{"formula": "Hf2TiSiC4", "sg": "P3m1", "xc": "r²SCAN", "formation energy [eV/atom]": -0.30}
{"formula": "Cs2ZnCl3F2", "sg": "Amm2", "xc": "optB88-vdW", "formation energy [eV/atom]": -2.10}
{"formula": "Ta2NbV2N5", "sg": "P3m1", "xc": "TM", "formation energy [eV/atom]": -1.23}
{"formula": "InGa5AlAs7", "sg": "R3m", "xc": "rev-vdW-DF2", "remark": "doubtful: it includes the strain energy of another functional's geometry", "formation energy [eV/atom]": -0.30}
{"formula": "Rb2Li2GeO4", "sg": "C2/m", "xc": "r²SCAN", "formation energy [eV/atom]": -1.75}
{"formula": "W4Ru3", "sg": "R3m", "xc": "MACE-MPA-0 (machine-learned potential)", "formation energy [eV/atom]": 0.18}
{"formula": "NaAgCaPbCl6", "sg": "R3", "xc": "r²SCAN", "formation energy [eV/atom]": -1.77}
{"formula": "LiGaSi", "sg": "P63/mmc", "xc": "r²SCAN", "formation energy [eV/atom]": -0.11}
{"formula": "IrAg2Cu3", "sg": "P2/m", "xc": "r²SCAN+rVV10", "formation energy [eV/atom]": 0.19}
{"formula": "Cd4ZnGa", "sg": "P4/mmm", "xc": "GGA-PBEsol", "formation energy [eV/atom]": 0.06}
{"formula": "Sr3InO", "sg": "Pm-3m", "xc": "revTPSS", "formation energy [eV/atom]": -1.31}
{"formula": "YLu2ScO6", "sg": "P1", "xc": "GGA-PBEsol", "formation energy [eV/atom]": -3.63}
{"formula": "Zr2TiSe4S2", "sg": "C2/m", "xc": "rVV10", "formation energy [eV/atom]": -1.35}
{"formula": "InGa5Sb6", "sg": "P31m", "xc": "r²SCAN", "formation energy [eV/atom]": -0.22}
{"formula": "MgHf2Ir3", "sg": "P4/mmm", "xc": "HSE", "formation energy [eV/atom]": -0.94}
{"formula": "LiAgZnSiSe3Te", "sg": "P1", "xc": "HSE", "formation energy [eV/atom]": -0.64}